Computed values

CsNb16C8P4Se8 in P-6m2 | DFT (r2SCAN) | modulus of elasticity in shear 30 GPa | Young modulus 76 GPa